| formula | space group | case | method | remark | E_vac − E_CBM [eV] | expt. |
|---|---|---|---|---|---|---|
| Mg4SSe3 (010) | Pmn2_1 | Mg2Se2 termination above Mg2SeS, from the bulk band edges | HSE06 | - | 3.11 | - |
| Ba5OSb2Se (001) | P4/mmm | BaSe termination above Ba, from the bulk band edges | r2SCAN+rVV10 | - | 2.56 | - |
| LaNiSb | F-43m | (100) surface, ending in LaSb over Ni, from the bulk band edges | HSE06 | - | 2.77 | - |
| trirutile Fe2O6Te (001) | - | FeO2 termination above TeO2, from the bulk band edges | r2SCAN+U | - | 4.11 | - |
| chondrodite (F2Mg5O8Si2) | - | (10-2) surface plane, Mg termination above F and O, from the bulk band edges | r2SCAN | - | -0.08 | - |
| Sr(AsF6)F | P-1 | (010) surface, ending in F over F, from the bulk band edges | HSE06 | - | 3.68 | - |
| Rb3H6TeO6Cl3 | R-3c | (02-21) surface, ending in Rb (out of RbHO2) over H, O, HCl, RbCl, Cl (out of HCl) and RbHO2, from the bulk band edges | r2SCAN | - | 2.61 | - |
| α-B6O (10-11) | - | O termination above 2 B, from the bulk band edges | r2SCAN | - | 4.19 | - |
| Ge | P43212 | (100) surface, ending in Ge over Ge, Ge and Ge, from the bulk band edges | r2SCAN | - | 4.19 | Ge (diamond, Fd-3m): electron affinity 4.13 eV (298 K) |
| LaTe3Y (001) | Cmcm | a half-occupied layer of LaTe termination above Te, from the bulk band edges | HSE06 | - | 4.24 | - |
| Ba6O17Ti4Y2 (10-10) | P6_3/mmc | 2 O (out of Ba4Ti4O6) termination above 2 O, Ba4Ti4O4 (out of Ba4Ti4O6) and 8 O, from the bulk band edges | r2SCAN | - | 2.61 | - |
| HfZr3O8 | I-42m | (001) surface, ending in 2 O over 2 Zr, from the bulk band edges | HSE06 | - | 3.10 | - |
| Ca2Nb2O7 (010) | Cmc2_1 | O termination above Ca and O, from the bulk band edges | r2SCAN | - | 3.52 | - |
| BaCaCrF7 (001) | P2/c | 3 F termination above Ba, from the bulk band edges | HSE06 | - | 1.35 | - |
| S4SiSnSr (10-1) | P2_1/m | Sr termination above S, from the bulk band edges | HSE06 | - | 2.69 | - |
| HgCd7Te8 | F-43m | (110) surface, ending in half a plane of Cd4Te4 over HgCd3Te4, from the bulk band edges | HSE06 | - | 4.56 | - |
| SrVO3 | P21/m | (11-1) surface, ending in O over 2 O, from the bulk band edges | HSE06 | - | 2.59 | - |
| Ba2CuO6W (001) | I4/mmm | a half-occupied layer of Ba termination above O, from the bulk band edges | r2SCAN | - | 1.85 | - |
| CaGeO3 perovskite (010) | Pnma | O termination above Ge, from the bulk band edges | HSE06 | - | 4.30 | - |
| As4CdSn2Zn (101) | I-4 | a half-occupied layer of As termination above Cd, from the bulk band edges | r2SCAN+rVV10 | - | 4.51 | - |
| BiCuO2 | P21/m | (010) surface, ending in BiCuO2 over BiCuO2, from the bulk band edges | r2SCAN+rVV10 | - | 3.70 | - |
| AlIn3N4 (001) | Cm | a half-occupied layer of In termination above In and N, from the bulk band edges | HSE06 | - | 3.74 | - |
| MoO6Sc3 (10-11) | R-3 | a half-occupied layer of Mo termination above O, from the bulk band edges | HSE06 | - | 1.58 | - |
| Cl6NbO4Pr3 (10-10) | P6_3/m | Cl termination above Cl, from the bulk band edges | HSE06 | 4f levels left out | 4.82 | - |
| CuS3Sb (0001) | R-3 | 3 S termination above Cu, from the bulk band edges | r2SCAN+rVV10 | - | 5.67 | - |
| O6RhSbSr2 (010) | P2_1/c | 2 O termination above Sr, from the bulk band edges | HSE06 | - | 4.12 | - |
| RbTe2Y (10-10) | P6_3/mmc | Rb (out of RbTe2) termination above 2 Te (out of RbTe2) and 2 Y, from the bulk band edges | HSE06 | - | 2.39 | - |
| Rb2C6O4Br2·2H2O (011) | P2_1/c | H termination above Rb, from the bulk band edges | r2SCAN+rVV10 | - | 2.96 | - |
| SnRuTe | P21/c | (010) surface, ending in Sn over Te, from the bulk band edges | r2SCAN | - | 4.78 | - |
| AgF3Mg (11-20) | R-3c | 2 F termination above F, from the bulk band edges | r2SCAN | - | 4.21 | - |
| S2Sb (001) | C2/m | Sb termination above S, from the bulk band edges | r2SCAN+rVV10 | - | 3.98 | - |
| O4Sc2Sr (001) | Cmcm | SrO termination above O, from the bulk band edges | r2SCAN | - | 0.68 | - |